First-principles data

r2SCAN predicts that ZnPt<sub>2</sub>In in Pmm2, No. 25 has an a-axis lattice constant of 2.902 Å, a b-axis lattice constant of 4.627 Å, a unit-cell parameter c of 4.780 Å, a theoretical density of 14.76 g/cm^3, a ⟨d<sub>NN</sub>⟩ of 2.736 Å and a shortest In–X distance (X in the first shell) of 2.771 Å.
r2SCAN predicts that Ti<sub>2</sub>Pd<sub>2</sub>GeSi in R3m, No. 160 has an a-axis lattice constant of 4.157 Å, a unit-cell parameter c of 40.76 Å, a theoretical density of 6.686 g/cm^3, a ⟨d<sub>NN</sub>⟩ of 2.532 Å, a shortest Pd–X distance (X in the first shell) of 2.509 Å and a distance from palladium to the furthest atom in its first coordination sphere of 2.589 Å.